DFT results

PBEsol gives SnBaO2S [#123] an a of 4.238 Å, a unit-cell parameter c of 4.968 Å, a volumetric mass density of 5.957 g/cm^3, an average nearest-neighbour interatomic distance of 2.368 Å, a shortest Sn nearest-neighbour distance of 2.119 Å and a maximum first-shell Sn–neighbour separation r_max of 2.119 Å. PBE predicts that LiHTa2O6 [#146] (under 20 GPa) has an a of 4.741 Å, a unit-cell parameter c of 13.80 Å, a volumetric mass density of 8.638 g/cm^3, an average nearest-neighbour interatomic distance of 1.700 Å, a shortest H nearest-neighbour distance of 1.473 Å and a maximum first-shell H–neighbour separation r_max of 1.473 Å. PBE predicts that W5ZrN6 [#162] (uniaxially strained by -0.5% along [1-100]) has an a of 4.983 Å, a unit-cell parameter c of 5.826 Å, a volumetric mass density of 14.45 g/cm^3, an average nearest-neighbour interatomic distance of 2.194 Å, a shortest W nearest-neighbour distance of 2.177 Å and a maximum first-shell W–neighbour separation r_max of 2.225 Å. r²SCAN predicts that Nb3HfO8 [#71] has an a of 6.056 Å, a cell length b of 6.815 Å, a unit-cell parameter c of 6.966 Å, a volumetric mass density of 6.761 g/cm^3 and an average nearest-neighbour interatomic distance of 2.022 Å.